First-principles data

According to WC, lead on the titanium site in hexagonal titanium diboride (1 in every 8 substituted) (remark: doubtful: it includes the strain energy of another functional's geometry) has a substitution energy E_sub of 9.71 eV.
According to BLYP, antimony on the silicon site (site 3 of 5) in VCoNi3Si7 in Amm2 (1 in every 14 substituted) (remark: doubtful: it includes the strain energy of another functional's geometry) has a substitution energy E_sub of 1.55 eV.
At the HSE level, gold on the silver site in SrAg2Al3 in P6/mmm (1 in every 12 substituted) shows a substitution energy E_sub of -0.83 eV.
According to r2SCAN+rVV10, arsenic on the gallium site in chalcopyrite copper gallium diselenide (1 in every 8 substituted) has a substitution energy E_sub of 2.54 eV.
At the GGA-PBEsol level, Sn substituting for W in MnWN2 in P63/mmc (1 in 8) shows a substitution energy E_sub of 4.90 eV.
At the PET-OMat-S (machine-learned potential) level, iridium on the ruthenium site in FeSi-type RuGe (1 in every 16 substituted) shows a substitution energy E_sub of 0.03 eV.
According to OFR2, sodium on the lead site (next to 6 Te) in Pb7S2Te5 in P-1 (1 in every 14 substituted) (remark: doubtful: it includes the strain energy of another functional's geometry) has a substitution energy E_sub of -0.39 eV.
According to HSE, arsenic on the cobalt site (6-fold site) in Hf4Co7Ge6 in Im-3m (1 in every 14 substituted) (remark: doubtful: it includes the strain energy of another functional's geometry) has a substitution energy E_sub of -3.52 eV.
At the SevenNet-l3i5 (machine-learned potential) level, iron on the cobalt site (site 1 of 2) in Co3NiSi8 in P4/mmm (1 in every 12 substituted) shows a substitution energy E_sub of 0.04 eV.
According to LDA, antimony on the tin site in cobalt distannide in I4/mcm (1 in every 16 substituted) (remark: doubtful: it includes the strain energy of another functional's geometry) has a substitution energy E_sub of 0.21 eV.
According to r2SCAN+SOC, bismuth on the tellurium site in Mo2ReS5Te in Cm (1 in every 4 substituted) (remark: doubtful: it includes the strain energy of another functional's geometry) has a substitution energy E_sub of 0.02 eV.
According to PET-OMat-S (machine-learned potential), niobium on the titanium site in TiMoMn4 in F-43m (1 in every 4 substituted) has a substitution energy E_sub of 0.37 eV.
According to LDA, sulfur on the selenium site (site 2 of 4) in InGaSe2 in P-6m2 (1 in every 24 substituted) (remark: doubtful: it includes the strain energy of another functional's geometry) has a substitution energy E_sub of -0.23 eV.
According to GGA-PBEsol, tin on the silicon site (site 1 of 2) in Hf5Si4 in P4_12_12 (1 in every 16 substituted) has a substitution energy E_sub of 1.64 eV.
According to GGA-PBEsol, cobalt on the ruthenium site in RuIr3 in P6_3/mmc (1 in every 6 substituted) has a substitution energy E_sub of 0.11 eV.
At the GGA-PBEsol level, selenium on the phosphorus site (site 3 of 4) in In5AlP4As2 in Pm (1 in every 16 substituted) (remark: doubtful) shows a substitution energy E_sub of 0.00 eV.